Calculated properties

According to GGA-PBEsol, TaO (110) [Pm-3m] (film 6.9 angstroms in thickness) has an electronic DOS in a window of about ±0.2 eV centered on the Fermi energy of 0.661 states/eV per atom.